Computed values

Calculations on LaCr₆S₈ in R3̄ with r2SCAN yield a DOS(EF) of 0.19 per eV per atom.

With r2SCAN, we obtain for La₃Zn₂Ga₃ in Cmcm a DOS(EF) of 0.26 per eV per atom.